A sheet of CrInS3 (No. 36) (1 monolayer) was studied in HSE12s, where its total magnetic moment per atom equals 0.60 μB per atom.
A (100) film of GeS3Sc4 (t ≈ 8 Å, outermost Sc atoms replaced with Ce) was studied in PBEsol (remark: doubtful), where its total magnetic moment per atom equals 0.07 μB per atom.
The (001) face of Cl6HoNa3 (No. 14) (10.1 Å thick) was studied in HSE06, where its total magnetic moment per atom equals 0.40 μB per atom.
Within N12, the (101) face of Pd4VW (No. 123) (10.6 Å thick) is found to have a total magnetic moment per atom of 0.07 μB per atom.
The (100) face of orthorhombic perovskite CaO3V (10.6 Å thick) was studied in HSE06, where its total magnetic moment per atom equals 0.20 μB per atom.
The (110) face of Co2MgNb (No. 123) (6.4 Å thick) was studied in PBEsol, where its total magnetic moment per atom equals 0.00 μB per atom.
Within rVV10, CrO6Pd2 (No. 12) is found to have a total magnetic moment per atom of 0.22 μB per atom.
The (0001) face of CoRu2 (No. 164) (18.9 Å thick) was studied in HSE06, where its total magnetic moment per atom equals 1.30 μB per atom.
The (001) surface of CeNbO4 (I41/a) (11.2 Å film) was studied in PBEsol, where its total magnetic moment per atom equals 0.17 μB per atom.
GaRhTiV (No. 216) was studied in r2SCAN, where its total magnetic moment per atom equals 0.75 μB per atom.
Within rVV10, a sheet of MnRuSe2 (No. 115) (2-layer stack) is found to have a total magnetic moment per atom of 0.52 μB per atom.
Within HSE06, the (10-11) face of FeRh4Si2 (No. 166) (10.4 Å thick) is found to have a total magnetic moment per atom of 0.70 μB per atom.
A (001) film of AgFe2S3 (thickness: approx. 11 Å) was studied in LDA (remark: doubtful), where its total magnetic moment per atom equals 0.03 μB per atom.
Within OFR2, Fe2Co4Si3Ge (Pmm2) is found to have a total magnetic moment per atom of 0.47 μB per atom.
The (10-10) face of FeGaIr (No. 189) (4.1 Å thick) was studied in PBEsol+SOC, where its total magnetic moment per atom equals 1.04 μB per atom.
Within LDA+U, Ag6La7NdRh2 (No. 42) is found to have a total magnetic moment per atom of 0.26 μB per atom.
A (100) film of FeO6Sb2 (thickness: approx. 9 Å) was studied in HSE06, where its total magnetic moment per atom equals 0.45 μB per atom.
Within r2SCAN, Fe5GaIr2Ni4 (No. 1) is found to have a total magnetic moment per atom of 1.56 μB per atom.
The (111) face of BMn2Rh6 (No. 225) (4.5 Å thick) was studied in r2SCAN, where its total magnetic moment per atom equals 1.15 μB per atom.
Within HSE06, the (100) face of InNp2Rh2 (No. 127) (3.7 Å thick) is found to have a total magnetic moment per atom of 1.70 μB per atom.
Within HSE06+D3(BJ), a sheet of VSe2 (vanadium(IV) selenide) (No. 194) (1 monolayer) (remark: doubtful: the cells may be in different spin or electronic states, so their differences needn't come from the stated change) is found to have a total magnetic moment per atom of 0.34 μB per atom.
A (100) film of Co3Ni2Pt4 (~8 Å thick, indexed on the ordered crystal's axes) was studied in r2SCAN, where its total magnetic moment per atom equals 1.06 μB per atom.
Within r2SCAN, the (110) face of Fe3MnNi3Pt (No. 99) (3.7 Å thick) is found to have a total magnetic moment per atom of 2.06 μB per atom.
A (10-11) film of Mn3Sn2 (t ≈ 9 Å, outermost Sn atoms replaced with Pb) was studied in PBEsol (remark: doubtful), where its total magnetic moment per atom equals 0.14 μB per atom.
The (100) face of Fe5Ir4 (No. 139) (7.8 Å thick) was studied in r2SCAN, where its total magnetic moment per atom equals 1.92 μB per atom.
Within SCAN+rVV10, Rb2TiF5 (Immm) is found to have a total magnetic moment per atom of 0.12 μB per atom.
The (001) face of GeTiV (No. 129) (7.0 Å thick) was studied in r2SCAN+SOC, where its total magnetic moment per atom equals 0.51 μB per atom.
Within optPBE-vdW, the (11-20) face of Mo2NiRu3 (No. 187) (8.2 Å thick) is found to have a total magnetic moment per atom of 0.04 μB per atom.
The (11-20) face of Fe2MnNi (No. 166) (7.3 Å thick) was studied in r2SCAN, where its total magnetic moment per atom equals 2.61 μB per atom.
Within PBEsol+SOC, a (100) film of Ni4Pd (≈7-Å-thick layer, film plane {211} in the underlying cubic frame) is found to have a total magnetic moment per atom of 0.60 μB per atom.
Cd2CuO8P2 (No. 2) was studied in r2SCAN, where its total magnetic moment per atom equals 0.08 μB per atom.
Within HSE06, the (10-10) surface of CoAg2Cu3 (P-3m1) (9.2 Å film) (remark: doubtful: the cells may be in different spin or electronic states, so their differences needn't come from the stated change) is found to have a total magnetic moment per atom of 0.34 μB per atom.